RPA@PBEsol//r2SCAN+rVV10 run on MeOH adsorbed on bare Si(100), with buckled dimers (p(2×2)), molecularly adsorbed at 0.85 per nm² (remark: the same calculation in CCSD(T)-corrected RPA+rSE missed its lab check) finished: binding energy to the surface (negative if bound) = -1.02 eV
scalar-relativistic MP2 run on neutral Sb atom interacting with a neutral Pb atom in vacuum, b = 0 trajectory on the lowest electronic state found, as a function of relative translational energy (remark: not checked against measurements; lacks spin-orbit coupling, which matters here) finished: minimum approach distance at an energy of 1 eV = 2.095 Å, minimum approach distance at an energy of 3 eV = 1.989 Å, minimum approach distance at an energy of 10 eV = 1.803 Å, minimum approach distance at an energy of 30 eV = 1.572 Å, minimum approach distance at an energy of 100 eV = 1.293 Å
r2SCAN+SOC + Boltzmann transport with a constant mean free path run on Chevrel-phase LaMo6S8, r2SCAN lattice parameters and atomic positions (remark: the same calculation in r2SCAN missed its lab check; so anisotropic that a polycrystal's value can lie far from the mean) finished: ordinary low-field Hall coefficient RH for B ∥ a at 295 K (negative for electrons) = 8.48 ×10⁻¹⁰ m³/C, RH (ordinary, B → 0, B ∥ c, T = 295 K, negative if electron-like) = 25.5 ×10⁻¹⁰ m³/C, orientation-averaged normal Hall coefficient at 295 K (low field, negative for n-type conduction) = 14.2 ×10⁻¹⁰ m³/C
r2SCAN + Landauer transport run on hcp Ru (10-13)[1-210] symmetrical tilt grain boundary containing Mo, substitutional at Ru site, 1.5 solute atoms/nm² (remark: this method missed its lab check on pure metals' clean boundaries; may not be converged) finished: impurity-induced excess boundary resistance (resistance × area) = 0.031 fΩ m², specific resistance = 0.349 fΩ m², electron reflection coefficient R (mean) = 38.1 %, Landauer conductance per unit area = 1.092 ×10¹⁵ S/m²
LDA on PBEsol geometries run on HfAl in Cmcm, random substitution of hafnium by aluminum, defect-to-lattice-site ratio 6.2:100, corresponding to 12% of the hafnium positions finished: density of states at the Fermi level = 0.56 states/(eV atom)
rev-vdW-DF2 run on a-SiO2 (4.1 OH/nm²), band of the rock of CH3 bonded to O (4 modes per cell) at the reacting site after the step O-H* + SiPh(OMe)3 → O-SiPh(OMe)2* + MeOH, 1.5 nm² supercell (remark: not checked against measurements; one small patch, and a learned potential made the glass; the product may have lower forms) finished: integrated IR absorption intensity per cell, polarised along the surface normal = 29 km/mol
ωB97M-V//ωB97X-D3(BJ) run on gaseous In(OAc)2, name: bis(acetato)indium finished: In 5s contribution to the orbital occupied by the extra electron at the optimized anion geometry = 50 %, O 2p contribution to the orbital occupied by the extra electron at the optimized anion geometry = 25 %, In 5p contribution to the orbital occupied by the extra electron at the optimized anion geometry = 18 %, rms radius of the added electron's orbital at the anion equilibrium geometry = 2.1 Å
transition-state theory on r2SCAN+rVV10 run on clean W(110) surface, reaction Hf(NMe2)4 → C8H23HfN4* + H* (by C-H scission; Hf(NMe2)4 = tetrakis(dimethylamido)hafnium) at a full inhibitor layer of 1-hexyne (bound by BuCCH → C6H9* + ½ H2; 5.4 per nm²), 1.48 nm² supercell, gas pressure 10 Pa (remark: not checked against measurements; from a constrained structure, not a true saddle; with estimated vibrations) finished: Arrhenius Ea of the reaction from the adsorbed state at 250 °C = 4.49 eV, log10 of the pre-exponential factor for the reaction from the adsorbed state in s⁻¹ at 250 °C = 8.5, log10 of the surface reaction rate constant relative to the adsorbed state, k in s⁻¹, T = 250 °C = -34.7, log10 of the probability of reaction per gas-surface collision at 250 °C = -48.5
B2GP-PLYP-D3(BJ)//ωB97X-D3(BJ) run on the gas-phase dissociative ionization e⁻ + MnO2Cl → MnO2⁺ + Cl + 2 e⁻ (remark: not checked against measurements; the double hybrid and the other functionals disagree; a ground state's spin is unsure; spin-contaminated; an electronic state is unsure) finished: thermochemical threshold at 0 K = 15.39 eV
harmonic transition-state theory on optB88-vdW//rev-vdW-DF2 run on surface reaction SiClF2* → SiClF* + F* on the Si-terminated PtSi(011) surface (axes b < a < c) (remark: the same calculation in rev-vdW-DF2 missed its lab check on barriers) finished: log10(kf/s⁻¹) at 200 °C = 5.8, log10(kf/s⁻¹) at 300 °C = 7.0, log10(kf/s⁻¹) at 400 °C = 7.8, 300 °C reverse rate constant per site at unit coverages, log10(k/s⁻¹) = 5.7
ωB97X-D3(BJ) run on transition state for the gas-phase ligand-exchange reaction GeCl4 + Al(C2H5)3 → GeCl3CH2CH3 + Al(C2H5)2Cl, reaction path with 2S+1 = 1 finished: r_Al–Cl (forming bond) = 2.37 Å, Mayer bond order of the forming Al-Cl bond = 0.49
r2SCAN+rVV10 run on otherwise H-covered Si(001)-2×1, reaction GeH3* → GeH* + H2(g) (elimination from an adsorbed fragment; the group's H leaves with one of its own H atoms) at the two atoms of one dimer (Ge-GeH3 and Ge-H), 2.36 nm² cell finished: transition-state interatomic distance of the H–H bond made in the reaction = 1.27 Å, transition-state interatomic distance of the Ge–H bond broken in the reaction, smaller of two values = 1.58 Å, R(Ge-H) in the transition-state geometry, longer of the two bonds broken = 1.70 Å, νi(TS), lower bound = 1092 cm⁻¹
transition-state theory on ωB97M-V//r2SCAN+rVV10 run on aminated monoclinic HfO2(001) surface carrying 3.8 μ-NH2 and 3.8 μ-OH groups per nm², etch step *Hf + *OH + HCl(g) + H2O(g) → *Hf-Cl + H2O(g) + H2O(g) (HCl turning OH into H2O, with H2O as the proton's relay), surface unit cell of 1.06 nm² (remark: not checked against measurements; a barrierless path may exist; the products lie above the transition state; the surface is metastable, as it has a lower form) finished: log10 k_ads→TS (s⁻¹) at 25 °C, adsorbed state as reactant = 11.0, log10 k_ads→TS (s⁻¹) at 250 °C, adsorbed state as reactant = 11.3, log10 k_ads→TS (s⁻¹) at 600 °C, adsorbed state as reactant = 11.5
r2SCAN+rVV10 + transition-state theory with a kT/h prefactor run on a regular Si-Si bond near the interface of nitrided SiO2 on Si(001), 1.2 Å into the Si from interface 1, total charge 0, reaction: Si-Si + H2 → Si-H + H-Si (remark: one path at one site in one model; not checked against measurements) finished: log10 of the zero-point-energy-corrected forward reaction frequency in Hz (s⁻¹) at 125 °C = -14.3, log10 of the zero-point-energy-corrected forward reaction frequency in Hz (s⁻¹) at 400 °C = -3.0, log10(k_reverse [s⁻¹]) at 125 °C, incl. ZPE = -0.5, log10(k_reverse [s⁻¹]) at 400 °C, incl. ZPE = 5.2
DFT (r2SCAN) run on LaOsGe3 in I4mm, r2SCAN structure finished: ballistic conductance per unit area across the (001) plane = 0.472 ×10¹⁵ S/m², ballistic conductance per unit area across the (100) plane = 0.319 ×10¹⁵ S/m², ballistic conductance per unit area across the (110) plane = 0.308 ×10¹⁵ S/m², ballistic conductance per unit area across the (101) plane = 0.358 ×10¹⁵ S/m², ballistic conductance per unit area across the (111) plane = 0.331 ×10¹⁵ S/m²
r2SCAN+rVV10 run on t-phase HfO2 (space group P42/nmc) with 3.12 cation% Gd and 3.12 cation% Ta, relaxed lattice parameters and positions (zero stress), one Hf30GdTaO64 SQS, no configurational averaging (remark: the atoms moved further after the cell was relaxed, which leaves some stress) finished: crystallographic density = 10.500 g/cc
optB88-vdW//rev-vdW-DF2 run on the reaction Ir(MeCp)(cod)* → Ir(cyclo[C(CH2)CHCHCHCH])(cod)* + H* on Ir(211), cod: 1,5-cyclooctadiene (remark: this method puts whole depositions too far uphill) finished: ΔE of reaction with adsorbates at infinite separation = -0.88 eV
rev-vdW-DF2 on r2SCAN+rVV10 geometries run on lone manganese atom on a free-standing one-layer 1T-PtS2 membrane with two S vacancies, one in each face and as near each other as possible (remark: not checked against measurements; the empty opening is metastable; a trap on the path costs more to leave; leaving the opening costs more) finished: penetration barrier through the sheet from the landing site = 0.80 eV
r2SCAN+rVV10 run on parallel bilayer of SnS2 sliding from AbC AbC to AbC BcA stacking, stacking written from the bottom layer up, anion sites capitalized (remark: not checked against measurements) finished: interlayer binding energy (in AbC AbC stacking) = 15.48 meV/Å², sliding barrier (out of AbC AbC stacking) = 19.02 meV per unit cell, sliding barrier per area (out of AbC AbC stacking) = 1.644 meV/Å², sliding barrier (out of AbC BcA stacking) = 11.81 meV per unit cell, peak interlayer shear stress (out of AbC AbC stacking) = 366 MPa
optB88-vdW//rev-vdW-DF2 run on BBB on the Al-terminated (100) surface of RuAl (remark: the same calculation in rev-vdW-DF2 missed its lab check) finished: formation energy relative to BH3(g) and H2(g) = -0.86 eV
transition-state theory on r2SCAN+rVV10 run on clean (100)-oriented TiN surface, bis(tert-butylimido)bis(dimethylamido)molybdenum adsorbed on a full inhibitor layer of 3-hexyne (bound by hexyne → C6H9* + ½ H2; 2.8 per nm²), 1.78 nm² surface unit cell (remark: not checked against measurements; its electronic state is in doubt; with estimated vibrations) finished: log10 of the rate coefficient for molecular desorption in s⁻¹ at 150 °C = 11.7
DFT-PBEsol run on rocksalt ZrN in Fm-3m, germanium atom occupying a zirconium lattice site (remark: not checked against measurements) finished: diagonal component of the isotropic elastic dipole tensor, P11 = P22 = P33 (positive for lattice expansion) = 2.0 eV
ωB97M(2)//PBE0-D3(BJ) run on gas-phase reaction Sr(NEtMe)2 → Sr(NEtMe) + NEtMe (remark: not checked against measurements) finished: bond dissociation enthalpy, ΔH_298 = 251.8 kJ/mol
ωB97M-V//ωB97X-D3(BJ) run on the gas-phase dissociative ionization e⁻ + ZrH3 → ZrH2 + H⁺ + 2 e⁻ (remark: not checked against measurements) finished: thermochemical threshold at 0 K = 16.57 eV
PBE0-D3(BJ)/SMD//B3LYP-D4 run on the aqueous oxidation of the Ge-Si bond of Ge(OH)2F-SiH3 (a cluster model of SiGe) by HO2⁻, 3 further explicit waters, etchant at 1 mol/L, multistep oxidation (remark: this method missed its lab check) finished: Gibbs free energy of the reactant complex relative to the separated reactants at 25 °C = -12.9 kJ/mol, Gibbs free energy at 25 °C of adduct intermediate Int1 referenced to the infinitely separated reactants = -22.2 kJ/mol, Gibbs energy of the second transition state relative to the separated reactants (Si-O forms and Ge-O breaks, 25 °C) = 10.5 kJ/mol, Gibbs energy of the second intermediate relative to the separated reactants (with the bond whole, 25 °C) = -4.6 kJ/mol, relative Gibbs energy of TS3 (Ge-Si scission, 25 °C, separated reactants = 0) = 0.8 kJ/mol, Gibbs energy of the third intermediate relative to the separated reactants (with the bond broken and nothing in its place, 25 °C) = -62.0 kJ/mol
ωB97M-V/SMD//B3LYP-D4 with 12 explicit outer waters and a learned potential's vibrations run on aqueous conversion of [Ce(OH)2(H2O)5]⁺ (capped octahedral, doublet) to [Ce(OH)2(H2O)4]⁺ (octahedral, doublet), water gained or lost referenced to the liquid (remark: not checked against measurements; unsure by about 10 kJ/mol) finished: standard ΔG at 25 °C = 9.0 kJ/mol
LAK with a full core hole on r2SCAN geometries run on a-In-Zn-O (cation ratio In:Zn = 1:1), O atom (of a hydroxyl; neighbours In at 2.12 Å (which has 5 O), In at 2.16 Å (5 O), Zn at 2.46 Å (5 O); H at 1.040 Å; 1.04 Å from the defect) at interstitial H (charge +1; as a hydroxyl; nearest metals Zn at 2.4 Å, In at 2.5 Å, Zn at 2.6 Å, In at 2.7 Å and Zn at 2.7 Å), broadening = 1 eV, energy calibrated to expt. ZnO peak (remark: not checked against measurements; a learned potential made the glass; includes a lasting rearrangement of the glass) finished: absolute height of the 1st of 4 peaks in the oxygen K-edge absorption spectrum = 0.63 Mb, O K-edge absorption cross section at the 2nd of 4 peaks = 0.69 Mb, σ_abs at the 3rd of 4 O K-edge peaks = 1.56 Mb, σ_abs at the 4th of 4 O K-edge maxima = 0.41 Mb
r2SCAN-D4/SMD//B3LYP-D4 with no outer waters run on conversion of [Hf(OH)6]²⁻ and C2H5NO2 to [Hf(C2H4NO2)(OH)5]²⁻ and H2O in the aqueous phase, ligand, in any protonation state: glycinate (remark: not checked against measurements, and ωB97M-V/SMD's mean absolute error on binding constants is 8.1 log units) finished: log K at 25 °C = 4.1
DFT-PBEsol run on diffusion of the Al vacancy along the coincidence interface of Al3Sc(111) with Ta-terminated WC-type TaN(0001), periodic interface cell with 1:4 surface cells, 0° between the lattices, TaN strain -1.6% × -1.6% (remark: the same calculation in r2SCAN missed its lab check; an idealized interface) finished: segregation energy relative to the same defect in bulk Al3Sc (negative = favourable) = 0.28 eV
hybrid DFT (HSE06) run on wurtzite GaN in P63mc, interstitial Ir, net spin 1 μB at charge 0 and 0 μB at charge -1 (remark: such barriers missed their lab check, and real ones can be far lower) finished: classical electron-capture energy barrier from the crossing of the configuration-coordinate curves, initial charge 0 = 0.00 eV, ΔEb for e⁻ capture (Marcus), initial charge state 0 = 0.00 eV, hole capture barrier from Marcus theory (initial charge state -1) = 1.72 eV
rev-vdW-DF2 run on CCO(a) → CO(a) + C(a) on the molybdenum (321) surface (remark: not checked against measurements) finished: ΔE of reaction with adsorbates at infinite separation = 0.04 eV
DFT (r2SCAN) run on amorphous Ga-Zn oxide (Ga:Zn = 1:1), Zn atom (bonded to 5 O; 3.95 Å from the defect) at an O vacancy (charge 0; the missing O was bonded to 1 Ga and 3 Zn; nearest metals Zn at 1.5 Å, Ga at 1.7 Å, Zn at 1.8 Å, Zn at 2.5 Å and Ga at 3.3 Å) (remark: not checked against measurements; a learned potential made the glass; with the core hole its sign may differ) finished: initial-state chemical shift of the Zn 1s binding energy from its mean in the defect-free film = -0.62 eV, ΔEB(Zn 1s, initial state) with respect to the same site in the defect-free cell = 0.00 eV